Simulation summary

When the neutral S vacancy (Vac<sub>S</sub>) in patronite VS<sub>4</sub> (No. 15) (site 8f at 0.22 0.2 0.74, S-rich) is calculated with r2SCAN+rVV10, the formation energy without structural relaxation is 1.24 eV and the change in total magnetic moment is 0.0 μ_B.